## RuAl(110) (clean surface), surface Ru atom (bonded to H, 6 Al and 4 Ru; 0.1 Å above the adsorbate-free surface's top heavy atom) beside intact adsorbed Pt(MeCp)Me3, coverage 1.00 per nm²
PBEsol ΔSCF on r²SCAN+rVV10 geometries results
remark: its lab check passed, but had no case like this; partly dissociated, with a bond stretched by over 18%; at best metastable, as a reacted form is lower
Ru 3d5/2 binding energy shift relative to the substrate peak: -0.12 eV

## ordered PbZr$_{0.5}$Ti$_{0.5}$O$_{3}$ (R3m), P$_\text{i}$ center, in the growth that favours it most, with chemical potentials relative to the elements of -3.52 eV for P
r²SCAN with HSE06 band edges results
remark: a lower state may be missing; an unsure finite-size correction; not checked against measurements
ΔE$_{f}$(q = +5) with the Fermi energy at the VBM: -5.33 eV
formation energy with the Fermi level at midgap: 4.36 eV

## InP(110) at zero adsorbate coverage, etch step HBr(g) → Br (on 1 In) + H (on 1 P) (HBr splitting its H-Br bond, starting over In and P), 1.47 nm² cell
r²SCAN+rVV10 results
remark: not checked against measurements
E$_{ads}$ before reaction (negative = bound): -0.43 eV
ΔE$_{rxn}$ (separated reactants → product): -1.60 eV
overall reaction energy of the same dissociative step from non-interacting reactants to the most stable final state found (which may not be bonded as written): -1.74 eV

## single Cu atom adsorbed on the H-passivated Si(100)-2×1 surface with one H per dimer atom
DFT-PBEsol results
remark: the same calculation in r2SCAN+rVV10 missed its lab check on barriers; the adatom is metastable, as it's lower once it enters or rearranges the surface; it may sink or react before it hops; it has partly or wholly broken a bond of the surface
hopping diffusion barrier E$_{hop}$ along the next-easiest direction after the easiest: 0.499 eV

## gas-phase dissociative ionization e⁻ + IrCp(CO)(NCMe) → Ir(CO)(NCMe)⁺ + Cp + 2 e⁻, NCMe: acetonitrile
ωB97M-V//ωB97X-D3(BJ) results
remark: not checked against measurements
thermodynamic threshold energy at 0 K: 10.15 eV

## cubic InAs (F$\bar{4}$3m), Cr$_\text{i}$ center
r²SCAN+rVV10 with HSE06 band edges results
remark: a lower state may be missing; spin-orbit coupling matters here, and is left out; less sure for a partly filled d or f shell; a charge may not be stable; this method missed its lab check
(2+/+) double donor level above the valence band: 0.06 eV
(2+/+) double donor level below the conduction band: 0.37 eV

## Ga single atom + V_Se(top) + V_Se(bottom), same column, in free-standing 1H-MoSe$_{2}$ monolayer
RPBE on r²SCAN+rVV10 geometries results
remark: the same calculation in r2SCAN+rVV10 missed its lab check
adsorption energy at the most stable site, relative to the isolated atom (positive = bound): 1.70 eV
energy at the penetration transition state, referenced to the free atom: 0.90 eV
energy at the most stable site relative to an adatom on the pristine sheet: -1.12 eV
E$_{TS}$ for penetration vs. adatom on the pristine sheet: 1.48 eV

## adsorbate-free (111) surface of CoSi$_{2}$ with Si/Co/Si as its top three atomic layers, surface Co atom (bonded to H and 7 Si, and to Al of the adsorbate; 0.4 Å below the adsorbate-free surface's top heavy atom) beside reacted AlHMe2 (split into CH3Al (on Co and Si), H (on Co and Si) and CH3 (on Si)), coverage 0.91 per nm²
r²SCAN ΔSCF on r²SCAN+rVV10 geometries results
remark: its lab check passed, but had no case like this; other products may be lower
Co 2p3/2 binding energy shift relative to the substrate peak: -0.02 eV
Co 2p3/2 core-level shift excluding final-state screening, relative to the same line of the substrate: 0.14 eV
core-hole screening contribution to the Co 2p3/2 BE shift relative to the substrate signal: -0.16 eV

## gaseous FeF2, name: iron difluoride
ωB97M-V//ωB97X-D3(BJ) results
Fe 4s character of the excess-electron orbital in the relaxed anion: 58 %
Fe 3d character of the excess-electron orbital in the relaxed anion: 38 %
rms radius of the added electron's orbital at the anion equilibrium geometry: 1.8 Å

## amorphous InGaZnO4 of low density (5.53 g/cm³), O atom (bonded to 2 Ga and 1 Zn at 1.83 to 2.02 Å), defect-free, quenched sample 8
LAK on r²SCAN geometries results
remark: such values missed their lab check; a learned potential made the glass
oxygen-17 quadrupolar coupling C_Q: 4.33 MHz

## intermediate in the aqueous cleavage of the Ge-Cl bond of Ge(OH)3-Cl by HF with H3O⁺, 3 further explicit waters, etchant at 1 mol/L, its parts already together, associative path; at this point: adduct
B3LYP-D4/C-PCM results
distance between the central Ge and the leaving Cl: 2.358 Å
length of the new Ge-F bond: 1.843 Å
angle of the new bond relative to the bond to the leaving group: 179 degrees

## the intermediate in the aqueous oxidation of the Ge-H bond of Ge(GeH3)F2-H (a cluster model of germanium) by H2O2, 3 further explicit waters, etchant at 1 mol/L, multistep oxidation; at this point: adduct
B3LYP-D4/C-PCM results
distance between the central Ge and the leaving H: 1.533 Å
length of the new Ge-O bond: 1.911 Å
angle of the new bond relative to the bond to the leaving group: 113 degrees

## H_Se defect in a free-standing GaSe monolayer
DFT-HSE06 results
remark: such sites, shapes and spins missed their lab check
M$_{tot}$ (spin only, q = +1): 0.0 μB
d$_{NN}$(H–Ga), q = +1: 1.86 Å
Bader charge on H (q = +1): -0.46 e
M$_{tot}$ (spin only, q = 0): 1 μB
d$_{NN}$(H–Ga), q = 0: 1.61 Å
Bader charge on H (q = 0): -0.42 e

## gaseous SiBrI3⁺, doublet, rearranged, cation of: bromotriiodosilane
ωB97X-D3(BJ) results
Si-Br internuclear distance: 2.142 Å
minimum Si-I distance: 2.340 Å

## gas-phase reaction Ga(NH2)2(NMe2) → Ga(NH2)(NMe2) + NH2
a collision-limit estimate on PBE0-D3(BJ) results
remark: not checked against measurements
upper-bound log10 k(p→∞) at 200 °C, with k in s⁻¹: -21.2
upper-bound log10 k(p→∞) at 300 °C, with k in s⁻¹: -14.3
upper-bound log10 k(p→∞) at 400 °C, with k in s⁻¹: -9.4

## 2H-AlN, V$_\text{N}$–H$_\text{i}$ center, charge 0, atom: N with 4 Al at 1.89 to 1.92 Å, 3.0 Å from the defect
PBEsol ΔSCF on r²SCAN geometries results
remark: such values missed their lab check
ΔBE(N 1s) vs. defect-free bulk: 0.03 eV

## shorted FeCAP made of (001)-oriented Pca21 Hf$_{0.5}$Zr$_{0.5}$O$_{2}$ and W(110) electrodes, 8 cation planes thick, ordered alloy, bcc W strained to fit the film, abrupt single-domain model, polarization counted from cubic fluorite, with 1 O removed for each outermost cation at its top interface, polarized toward the top interface
PBEsol on r²SCAN+rVV10 geometries results
remark: the same calculation in HSE06 missed its lab check
electron Schottky barrier height with polarization pointing away from the interface: 1.15 eV
electron SBH at the interface on the head side of the polarization vector: 0.38 eV
Φ$_{p}$ (P pointing away from the interface): 2.86 eV
Schottky barrier for holes Φ$_{Bp}$ (P toward the contact): 3.63 eV

## a free-standing (110) film of 4 cation layers cut from non-polar orthorhombic (Pbcn) ZrO2, indexed on a 5.0 × 5.6 × 5.2 Å cell, with 2 H2O taken up on each face per 39 Å² cell
one-shot HSE06 on r²SCAN+rVV10 orbitals and geometries results
remark: not checked against measurements; the Pbcn crystal isn't quite a minimum; it may have no barrier to the lower form; sensitive to the arrangement of H; only metastable
change in ionization potential relative to the bare film (from the bulk VBM, averaged over both surfaces): 0.33 eV

## hydroxylated monoclinic HfO$_{2}$($\bar{1}$11) surface (2.3 terminal OH/nm², 2.3 bridging OH/nm²), N atom (bonded to 2 C and Zr, and to Hf of the surface) of intact adsorbed ZrCp(NMe2)3, coverage 0.76 per nm²
r²SCAN ΔSCF on r²SCAN+rVV10 geometries results
remark: not checked against measurements
shift in N 1s binding energy from that of N bonded to 2 C and Zr in tris(dimethylamido)cyclopentadienylzirconium vapour: 0.17 eV
initial-state part of the N 1s shift (relative to N bonded to 2 C and Zr in gaseous ZrCp(NMe2)3): 1.19 eV
final-state (screening) part of the N 1s shift (relative to N bonded to 2 C and Zr in gaseous ZrCp(NMe2)3): -1.02 eV

## Al-terminated θ-CuAl2(110) / 4 atomic planes of bcc W(110) / Al-terminated θ-CuAl2(110) junction, listed from the bottom up, matched at 4:11:4 surface cells, strained by up to 3%, each crystal's close-packed rows turned from the last one's by 14° then 14°
DFT-PBEsol results
remark: the same calculation in r2SCAN missed its lab check; an idealized interface; a lower structure may exist
adhesion work at the W/top CuAl$_{2}$ interface: 3.63 J m⁻²

## cassiterite (SnO$_{2}$), Al$_\text{Sn}$–F$_\text{O}$ center, in its lowest form at each charge
DFT-HSE06 results
remark: the supercell may bias an open shell's anisotropy; its two charges lie on unlike sites or axes; not checked against measurements
(+1/0) charge transition level above the VBM at -1.5% hydrostatic volume change: 0.352 eV
(+1/0) charge transition level above the VBM at +1.5% hydrostatic volume change: 0.384 eV
(+1/0) charge transition level above the VBM at -2% biaxial strain in the (001) plane: 0.361 eV
(+1/0) charge transition level above the VBM at +2% biaxial strain in the (001) plane: 0.367 eV
CTL (+1/0) referenced to the valence band edge at -1% strain, uniaxial loading along [100]: 0.372 eV
CTL (+1/0) referenced to the valence band edge at +1% strain, uniaxial loading along [100]: 0.371 eV

## amorphous Ga2O3, O atom (bonded to 3 Ga; 3.56 Å from the defect) at an O vacancy holding one H (charge +1; as H on metal; the missing O was bonded to 3 Ga; nearest metals Ga at 1.7 Å, Ga at 1.8 Å, Ga at 2.4 Å, Ga at 3.0 Å and Ga at 3.1 Å)
DFT-r2SCAN results
remark: not checked against measurements; a learned potential made the glass; includes a lasting rearrangement of the glass; without the cell's charged background, about 0.2 eV higher per unit of positive charge; with the core hole its sign may differ
initial-state contribution to the O 1s binding energy shift from the average over O atoms in the defect-free film: 0.36 eV
O 1s binding energy shift in the initial-state approximation, relative to the same atom without the defect: 0.13 eV

## WO$_{3}$ (P2$_{1}$/c), Ge$_\text{W}$ center
DD-RSH-CAM results
remark: this charge state isn't settled
minimum Ge–O interatomic distance in charge state -3: 1.76 Å
Ge off-site displacement, q = -3: 0.08 Å

## N at the S position paired with a vacancy of S across the layer in a free-standing 2H-MoS$_{2}$ monolayer
dielectric-dependent range-separated hybrid r²SCAN results
preferred charge state when the Fermi level lies at the middle of the band gap: 0.00 e
most positive thermodynamically stable charge: 1 e
lower limit of the stable charge-state range: -1 e